At the PET-OMat-S+D3(BJ) (machine-learned potential) level, AlGa$_2$Sb$_3$ (11-20) [P3m1] (4.4 Å thick) shows a γ$_{surf}$ of 0.61 J/m2.